Simulation summary

Be2Sn2PAs3 (C2), -1.5% biaxial strain in the (001) plane by DSH => theoretical Eg (direct) 1.441 eV
HfW2Si2C5 (R3m) by r2SCAN (remark: doubtful: the average over energy may be far from the value at the Fermi level itself, and can even change the other way) => DOS within ~0.2 eV of EF 0.315 states/eV per atom
chalcopyrite CdSiAs2, (100) in-plane biaxial strain of +2%, no out-of-plane cell relaxation by r2SCAN => softest optical mode frequency at q = 0 (negative if unstable) 53.76 1/cm
AlB2-type HfB2 (P6/mmm), -3% uniaxial strain along [11-20] by rev-vdW-DF2 => DOS within ~0.2 eV of EF 0.092 states/eV per atom, energy difference ΔE with respect to the unstrained lattice 16.70 meV per atom, σ_uniaxial (tensile > 0) -18.55 GPa
tetragonal Ag4S3 (I41/amd) by MACE-MPA-0 (machine-learned potential) => modulus of rigidity (Hill average) 6.12 GPa, E_Hill 17.60 GPa, single-crystal elastic constant C11 58.20 GPa, single-crystal elastic constant C12 30.21 GPa, single-crystal elastic constant C13 49.96 GPa, single-crystal elastic constant C33 98.11 GPa
monoclinic Au3Li3HF5 (Cm) by SevenNet-l3i5+D3(BJ) (machine-learned potential) (remark: doubtful: the cell and its end members may not have kept one structure) => energy of mixing ΔE_mix (reference states: LiAuH2 and LiAuF2, both in space group R-3m) -52.66 meV per atom
orthorhombic SnCdCu2S2Te2 (Fmm2), 2 GPa by r2SCAN => a 8.263 angstrom, length of lattice vector b 8.290 angstrom, c lattice constant 11.52 angstrom, density 5.703 g/cm³, average nearest-neighbor distance ⟨dNN⟩ 2.423 angstrom, shortest Sn nearest-neighbour distance 2.476 angstrom
tetragonal Co2Nb5Ta (I4/mmm) by PBEsol => single-crystal elastic constant C33 288.7 GPa, single-crystal elastic constant C44 44.62 GPa, isotropic Poisson ratio (VRH) 0.397, longitudinal sound velocity vl (polycrystalline) 5.109 km/s, vt (polycrystal) 2.112 km/s, Debye temperature ΘD from the average sound velocity 284.1 K
ZrPdSn (F-43m), +2% biaxial strain in the (111) plane by r2SCAN => energy difference ΔE with respect to the unstrained lattice 12.41 meV per atom, average in-plane normal stress (+ tensile, − compressive) 4.517 GPa
trigonal AlAgSe2 (P3m1), under uniaxial strain of +1.5% in the [1-100] direction, other dimensions fixed by GW (G₀W₀@HSE06) => theoretical electronic band gap 2.2 eV; vs measured: unstrained AlAgSe2 (chalcopyrite, I-42d): band gap = 2.55 eV
orthorhombic ZnLi2Br2Cl2 (Cmm2) by r2SCAN+D3(BJ) => E_form -1.7 eV/atom
Sc4AlIn3O12 (P-1) by r2SCAN (remark: doubtful: the cell and its end members may not have kept one structure) => energy of mixing ΔE_mix (reference states: ScAlO3 and ScInO3, both in space group Pnma) 19.70 meV per atom